Calculated properties

We ran PBE0-D3(BJ)//ωB97X-D3(BJ) on the gas-phase dissociative ionization e⁻ + CF4 → CF3 + F⁺ + 2 e⁻ and found that its 0 K thermochemical limit for the reaction is 22.83 eV. We ran rev-vdW-DF2 on the Ni(CO)2* fragmentation step giving Ni(CO)* + CO* on a NiAl(110) slab with an Al/Ni mixed termination (remark: this method missed its lab check) and found that its forward barrier E_a,fwd, referenced to the adsorbed reactant is 0.53 eV. We ran rev-vdW-DF2 on the band of the bend of SiH bonded to two C and Si (the lower in wavenumber of 2 such; one mode per cell) at the reacting site before the step C2H2(g) → C2H2* (at the two atoms of one dimer (bare Si and bare Si)) on otherwise H-covered 3C-SiC(001)-2×1 (1.5 nm² cell) (remark: not checked against measurements; less sure, as it couples to atoms that were held) and found that its IR intensity per cell from the dynamic dipole normal to the surface is 0.4 km/mol. When an O vacancy plus added NH near the interface between amorphous SiO2 and the amorphous InGaZnO4 beneath it (z = 3.3 Å into amorphous InGaZnO4, with z = 0 at interface 1) is calculated with HISS (remark: one site in one model; includes a wider rearrangement of the stack; a lower structure may be missing; the passivant doesn't stay bonded at the defect; an unsure charge correction; not checked against measurements), the free-radical NH binding energy (positive for binding), total charge +2 unchanged is 1.79 eV, the binding energy relative to an isolated NH radical (positive if bound) with the Fermi level at the valence band maximum of amorphous InGaZnO4 is 5.62 eV and the BE vs. free NH radical (mid-gap E_F in a-InGaZnO4, positive = bound) is 2.06 eV. We ran ωB97M-V//r²SCAN+rVV10 on the reaction aniline → NHPh* + H* (by N-H scission, opening one of the surface's Si-Si bonds) on Si(110), with one H on each top Si atom (1.25 nm² cell) (remark: not checked against measurements) and found that its final-state energy with products adsorbed, relative to reactants at infinite separation is -0.22 eV. We ran RPBE ΔSCF on r²SCAN+rVV10 geometries on a surface Rh atom (bonded to 9 Rh, and to 2 C of the adsorbate; 0.2 Å above the adsorbate-free surface's top heavy atom; one of 3 alike) beside intact adsorbed benzene on bare Rh(111) (coverage 1.01 per nm²) (remark: its lab check passed, but had no case like this) and found that its Rh 3d5/2 XPS peak position on a Fermi-referenced binding-energy scale calibrated with one measured line is 307.14 eV and its Rh 3d5/2 chemical shift referenced to the substrate's own Rh 3d5/2 line is -0.08 eV. We ran LAK on r²SCAN geometries on a Zn atom (bonded to 4 O; 2.56 Å from the defect) at interstitial H (charge +1; as a hydroxyl; nearest metals Zn at 2.6 Å, In at 2.6 Å, In at 2.8 Å, Zn at 2.8 Å and Ga at 3.0 Å) in amorphous indium gallium zinc oxide with an atomic ratio of In:Ga:Zn = 1:1:2 (remark: such values missed their lab check; a learned potential made the glass; the sign means little, as η is near 1) and found that its ⁶⁷Zn NQCC (C_Q) is 25.5 MHz. We ran PBEsol + non-self-consistent spin-orbit coupling on rescaled r²SCAN geometries on a free-standing 1.89 nm thick (110) film of RhAl (#221) (conduction along [1-10] at 300 K, 9 atomic planes thick) (remark: not checked against measurements) and found that its ballistic electrical conductance per unit width with a rigid -0.2 eV shift of the Fermi level is 8.47 G₀/nm, its ballistic electrical conductance per unit width with a rigid -0.1 eV shift of the Fermi level is 7.74 G₀/nm, its ballistic electrical conductance per unit width with a rigid +0.1 eV shift of the Fermi level is 8.79 G₀/nm and its ballistic electrical conductance per unit width with a rigid +0.2 eV shift of the Fermi level is 10.4 G₀/nm.